DFT results

Within r2SCAN+D3(BJ), O substituting for N (next to 6 Sc) in Sc6AlN7 in R-3 (1 in 14) (remark: doubtful) is found to have a substitution energy of -2.97 eV. Cd<sub>Li</sub> in Li2 Se4 Sn1 Sr1 in I-42m (on 1 of 8 sublattice sites) was studied in PET-OMAD-S (machine-learned potential), where its substitution energy equals 1.49 eV. Within AM05, Sb<sub>P</sub> (site 6 of 6) in As1 Ga3 In4 P6 in Imm2 (on 1 of 12 sublattice sites) (remark: doubtful: it includes the strain energy of another functional's geometry) is found to have a substitution energy of 0.66 eV. H<sub>O</sub> (5-fold site) in Ca5 Ir3 O12 in P-62m (on 1 of 24 sublattice sites) was studied in DFT-r2SCAN, where its substitution energy equals 2.41 eV. Ir<sub>Al</sub> in zinc-blende aluminium phosphide (on 1 of 27 sublattice sites) was studied in optB88-vdW (remark: doubtful: it includes the strain energy of another functional's geometry), where its substitution energy equals 2.59 eV. S<sub>C</sub> (6-fold site) in rhombohedral aluminium carbide (on 1 of 21 sublattice sites) was studied in DFT-r2SCAN, where its substitution energy equals 1.58 eV. Within DFT-r2SCAN, Mn<sub>Ni</sub> in L12 Ni<sub>3</sub>Fe in Pm-3m (on 1 of 24 sublattice sites) is found to have a substitution energy of 0.18 eV. Within SCAN+rVV10, a vanadium-on-Te substitution in Ge1 O6 Pb1 Te1 in P312 (on 1 of 6 sublattice sites) (remark: doubtful: it includes the strain energy of another functional's geometry) is found to have a substitution energy of -3.07 eV. Within DFT (LDA), Cu<sub>Pb</sub> (next to 5 S and 1 Se) in Pb7 S6 Se2 Sn1 in P-1 (on 1 of 14 sublattice sites) (remark: doubtful: it includes the strain energy of another functional's geometry) is found to have a substitution energy of 1.96 eV. Within DFT-HSE06, Se<sub>Ge</sub> in stannite Cu<sub>2</sub>HgGeS<sub>4</sub> (on 1 of 5 sublattice sites) (remark: doubtful: it includes the strain energy of another functional's geometry) is found to have a substitution energy of 3.50 eV. Within rev-vdW-DF2, Sb<sub>Hg</sub> in Br4 Hg1 Li2 in P-42m (on 1 of 4 sublattice sites) (remark: doubtful: it includes the strain energy of another functional's geometry) is found to have a substitution energy of 1.47 eV. Ag<sub>Pd</sub> (next to 8 Pd and 4 Te) in Au2 Pd5 Te1 in C2/m (on 1 of 20 sublattice sites) was studied in SOGGA, where its substitution energy equals 0.22 eV. Within DFT-r2SCAN, Al substituting for Zr in Zr2Si in I4/mcm (1 in 16) is found to have a substitution energy of 1.41 eV. Zr<sub>Sr</sub> in O12 Sr3 Ta4 in Im-3 (on 1 of 6 sublattice sites) was studied in DFT-HSE06 (remark: doubtful), where its substitution energy equals 4.47 eV. Y<sub>Ca</sub> in Ca2 Ir3 Ru1 Si4 in P-4m2 (on 1 of 8 sublattice sites) was studied in DFT-r2SCAN, where its substitution energy equals -0.89 eV. Within rMS-RPBEl, In substituting for Au in NbAu2 in P6/mmm (1 in 18) (remark: doubtful: it includes the strain energy of another functional's geometry) is found to have a substitution energy of 0.84 eV.